* C_Si near the interface of SiO2 with the polar (0001) and (000-1) faces of 4H-SiC, 0.8 Å into the 4H-SiC from interface 1, the Si face, (0001), of 4H-SiC against SiO2, at a site bonded to 3 C + 1 O: HSE (remark: one site in one model; shallow levels aren't counted; includes a wider rearrangement of the stack) stable charge with the Fermi level at the VBM of 4H-SiC 2 e, stable charge with the Fermi level at the CBM of 4H-SiC -2 e